Compound; Symmetry; System; Functional; Remark; Result
ZrNi2Si2; I4/mmm, no. 139; vanadium on the silicon site, 1 in 10; r2SCAN meta-GGA; -; density of states N(E) averaged over approximately E_F ± 0.4 eV 0.617 states/eV per atom
Ti2Nb2GaC3; P63/mmc, no. 194; -; HISS; -; density of states N(E) averaged over approximately E_F ± 0.4 eV 0.340 states/eV per atom
Co2Pt3Mn4; C2/m; -; TM; -; "density of states N(E) averaged over approximately E_F ± 0.4 eV 1.050 states/eV per atom; DOS spin polarization near E_F 29.36 %; maximum local spin moment 3.278 Bohr magnetons"
BaLaNi2As2; P-3m1, no. 164; tin on the arsenic site, 1 in 8; r2SCAN+rVV10; -; density of states N(E) averaged over approximately E_F ± 0.4 eV 0.674 states/eV per atom
Hf3TiZn; Cmcm, no. 63; -; GGA-PBEsol; doubtful: it relaxed to a cell whose proportions differ from the given one's by over 8%; "density of states N(E) averaged over approximately E_F ± 0.4 eV 1.090 states/eV per atom; Ti4Zn–Hf4Zn mixing energy (I4/mmm endmembers as reference) 19.20 meV/atom"
Ba2Nb5O9; P4/mmm, no. 123; lead on the niobium site (5-fold site), 1 in 10; GGA-PBEsol; -; density of states N(E) averaged over approximately E_F ± 0.4 eV 0.217 states/eV per atom
MoIr2Co; I4/mmm; neutral Ir-on-Mo antisite, 32-atom cell; r2SCAN meta-GGA; -; "density of states N(E) averaged over approximately E_F ± 0.4 eV 0.713 states/eV per atom; DOS spin polarization near E_F -17.75 %; cell spin magnetic moment 15.73 Bohr magnetons; maximum local spin moment 1.907 Bohr magnetons"
LaCu2Sb2S2O4; I4/mmm; neutral Sb vacancy, 44-atom cell; r2SCAN+D3(BJ); -; density of states N(E) averaged over approximately E_F ± 0.4 eV 0.386 states/eV per atom
HfNiCuIn; P-3m1, no. 164; scandium on the hafnium site, 1 in 8; r2SCAN meta-GGA; -; density of states N(E) averaged over approximately E_F ± 0.4 eV 0.484 states/eV per atom
Sc5Ru4Ga; P4/mmm, no. 123; -; r2SCAN+rVV10; -; density of states N(E) averaged over approximately E_F ± 0.4 eV 0.646 states/eV per atom
FeInGaSe4; I-4, no. 82; -; TM; -; "density of states N(E) averaged over approximately E_F ± 0.4 eV 0.194 states/eV per atom; DOS spin polarization near E_F -79.64 %; maximum local spin moment 3.234 Bohr magnetons"
HfNb2V3N6; P3m1, no. 156; antimony on the niobium site (site 2 of 2), 1 in 8; mBEEF; -; density of states N(E) averaged over approximately E_F ± 0.4 eV 0.385 states/eV per atom
hexagonal AgNiO2; P63/mmc, no. 194; magnesium on the silver site, 1 in 8; HSE06 hybrid DFT; -; "density of states N(E) averaged over approximately E_F ± 0.4 eV 0.184 states/eV per atom; DOS spin polarization near E_F 99.15 %; cell spin magnetic moment 9 Bohr magnetons; maximum local spin moment 1.566 Bohr magnetons"
Pd3AuBi2Sb6; R-3, no. 148; -; LDA (VWN); -; density of states N(E) averaged over approximately E_F ± 0.4 eV 0.424 states/eV per atom
Ta4CrRh; P2/m, no. 10; -; OFR2; -; density of states N(E) averaged over approximately E_F ± 0.4 eV 0.647 states/eV per atom
AgCu2Al4; R-3m; neutral Cu vacancy, 28-atom cell; MS-B86bl; -; density of states N(E) averaged over approximately E_F ± 0.4 eV 0.302 states/eV per atom
Sc5Au4In; P4/mmm, no. 123; -; vdW-DF3-opt1; -; density of states N(E) averaged over approximately E_F ± 0.4 eV 0.857 states/eV per atom
Ca2MgZn3; R-3m, no. 166; gallium on the zinc site, 1 in 12; PBEsol+D3(BJ); -; density of states N(E) averaged over approximately E_F ± 0.4 eV 0.579 states/eV per atom
Sr2CaIr; Pnma, no. 62; neutral iridium monovacancy, 32-atom cell; GGA-PBEsol; -; density of states N(E) averaged over approximately E_F ± 0.4 eV 0.629 states/eV per atom
YAg5Al7; C2; Cd substituting for Al (next to 6 Ag, 7 Al and 1 Y), 1 in 14; HSE06 hybrid DFT; -; density of states N(E) averaged over approximately E_F ± 0.4 eV 0.217 states/eV per atom
Ga3NPSb; C2, no. 5; tellurium on the antimony site, 1 in 5; mTASK; -; density of states N(E) averaged over approximately E_F ± 0.4 eV 0.107 states/eV per atom
Mn7InN2; P4/mmm, no. 123; -; OFR2; -; "density of states N(E) averaged over approximately E_F ± 0.4 eV 0.668 states/eV per atom; DOS spin polarization near E_F -20.06 %; maximum local spin moment 3.624 Bohr magnetons"
RuB; P-6m2; -; r2SCAN meta-GGA; -; density of states N(E) averaged over approximately E_F ± 0.4 eV 0.282 states/eV per atom
W2TiMoTe8; P3m1; Cr substituting for W (site 1 of 2), 1 in 6; r2SCAN meta-GGA; -; "density of states N(E) averaged over approximately E_F ± 0.4 eV 0.220 states/eV per atom; DOS spin polarization near E_F -4.45 %; cell spin magnetic moment 0.110 Bohr magnetons; maximum local spin moment 2.532 Bohr magnetons"